DFT results

Compound  Space group  System  Theory  Remark  Result  experiment
Nb8Pd  I4/mmm  -  vdW-DF-cx  -  density of states within about 0.4 eV of the Fermi energy 0.937 states/eV per atom  -
Rb2NaAsF6  Fm-3m  Cd-for-Na substitution, 1 in 4  SCAN+rVV10  doubtful  total spin magnetic moment of the cell 0.407 μ_B; largest local spin magnetic moment μ_spin 0.110 μ_B  -
InAl2P2As  Cm  neutral P monovacancy (next to 2 Al and 2 In), 36-atom cell  r²SCAN  -  mean outward NN displacement Δr around the defect -0.158 angstrom; largest atomic shift in the host crystal 0.438 angstrom  -
Cu2Ni3Ge2  R-3m  (0001) surface, 12.3 Å film  LDA  -  E_surf 1.5 J m⁻²  -
RuCoNiAl3  P4mm  -  PBEsol  -  density of states within about 0.4 eV of the Fermi energy 0.451 states/eV per atom  -
Cu2GeTe3 (copper germanium telluride)  Fdd2  neutral Cu monovacancy (site 2 of 3), 24-atom cell  PBEsol  -  density of states within about 0.4 eV of the Fermi energy 0.317 states/eV per atom  -
GeO2 (germania)  C2/m  (110) surface, 11.3 Å film  SevenNet-0+D3(BJ) (machine-learned potential)  -  E_surf 1.8 J m⁻²  -
InHBr  C2/m  (001) surface, 8.9 Å film  HSE06  -  theoretical minimum vertical band gap 3.275 eV  -
La6Ge2AsTe3  P-1  neutral La vacancy (next to 2 As, 1 Ge and 3 Te), 36-atom cell  HSE06  doubtful: the average over energy may be far from the value at the Fermi level itself, and can even change the other way  density of states within about 0.4 eV of the Fermi energy 0.179 states/eV per atom  -
NiAuZn3  P2_1/m  -  r²SCAN  -  density of states within about 0.2 eV of the Fermi energy 0.275 states/eV per atom  -
La2Pd6Ga  C2/m  -  rMS-RPBEl  -  density of states within about 0.4 eV of the Fermi energy 0.373 states/eV per atom  -
MgS2  Pa-3  (001) surface, 6.1 Å film  mTASK  -  ionization potential (IP) 5.9 eV  -
ZrPdNiSn  F-43m  Hf-for-Zr substitution, 1 in 8  SOGGA  -  density of states within about 0.4 eV of the Fermi energy 0.519 states/eV per atom  -
BaAl2S4  P4/nbm  (100) surface, 15.3 Å film  HSE06  -  theoretical band gap Eg 4.6 eV  bulk BaAl2S4 (cubic, Pa-3): band gap = 4.1 eV
A15 Ti3Ir  -  Zn-for-Ti substitution, 4.17% Zn  PBEsol  -  density of states within about 0.4 eV of the Fermi energy 1.228 states/eV per atom  -
Nb3N2  R-3c  -  r²SCAN  -  density of states within about 0.2 eV of the Fermi energy 0.489 states/eV per atom  -
NaCdAs  Pnma  (001) surface, 8.0 Å film  PET-MAD-S 1.6 (machine-learned potential)  -  E_surf 0.5 J m⁻²  -
RuCo6  R-3  -  PBEsol  -  aggregate shear-wave velocity VS 3.508 km s⁻¹; Debye temperature derived from elastic moduli 526.2 K  -
Ga3Al3P5Sb  Cm  neutral Al self-interstitial, 36-atom cell  PBEsol  -  largest atomic shift in the host crystal 2.411 angstrom  -
MgSnO2  Pmm2  sheet, 1 layer  rVV10  doubtful  ionization potential (IP) 4.8 eV  -
ilmenite-type nickel(II) titanate  -  -  HSE06  not the ground state  largest local spin magnetic moment μ_spin 1.740 μ_B  ordered moment = 2.25 μB (ilmenite, for Ni)
MgVO3  Cmcm  -  SCAN+rVV10  doubtful: it includes the strain energy of another functional's geometry  enthalpy of formation -2.9 eV atom⁻¹  -
Pd4As  P-42_1c  -  TM  doubtful: it includes the strain energy of another functional's geometry  enthalpy of formation -0.3 eV atom⁻¹  -
Heusler NbCo2Al  Fm-3m  -  PBEsol+DMFT  -  largest screened d-shell local moment in the paramagnetic phase 0.575 μ_B; largest instantaneous d-shell moment m_inst 1.708 μ_B  -